Computed values

ordered K0.5Na0.5O3At [R3]; LAK; computed bandgap energy 2.16 eV
Te [P3121]; rSCAN; computed bandgap energy 0.47 eV [lab value: band gap 0.34 eV (300 K)]
Au1 Ba2 O3 [Immm]; DFT-r2SCAN; computed bandgap energy 0.00 eV
ordered Mg0.5Zn0.5S [R3m], (0001) plane strained biaxially by -4.5%, remaining dimensions unchanged; DFT-HSE06; computed bandgap energy 4.00 eV
Al1 C2 Mo1 Nb2 [P3m1]; DFT-HSE06; computed bandgap energy 0.00 eV
Pt2Cd3 [P-3m1]; DFT (LDA); computed bandgap energy 0.00 eV
Au2 La1 Mg1 Zn2 [P-3m1]; HSE12; computed bandgap energy 0.00 eV
N6 Ta1 Ti5 [P-3m1]; AM05; computed bandgap energy 0.00 eV
Hf1 Te6 Ti2 [P-31m]; rev-vdW-DF2; computed bandgap energy 0.00 eV
ordered Sc0.25Ga0.5Al0.25N [P-42m], (100) plane strained biaxially by -2.4%, remaining dimensions unchanged; PBE0; computed bandgap energy 4.81 eV
Ag1 Al1 O3 S1 Zn2 [Cm]; LMBJ; computed bandgap energy 2.13 eV
O3 W1 [Pbcn], under uniaxial strain of +1% in the [100] direction, other dimensions fixed; DFT-PBEsol; computed bandgap energy 1.39 eV [lab value: unstrained O3 W1 (P21/c): band gap 2.7 eV (indirect)]
As1 Ga4 N1 P2 [Cm], biaxially strained by +2.4% in the (001) plane; DFT-HSE06; computed bandgap energy 0.49 eV
Ge1 Si2 [P-3m1], biaxially strained by +1.5% in the (0001) plane; GW (G0W0@LDA); computed bandgap energy 0.76 eV
Ag2 Cl6 Pb1 Sr1 [R-3], under uniaxial strain of +1.5% in the [1-100] direction, other dimensions fixed; DFT-PBEsol; computed bandgap energy 3.10 eV
Se3 W1 [Im-3]; r2SCAN+rVV10; computed bandgap energy 0.00 eV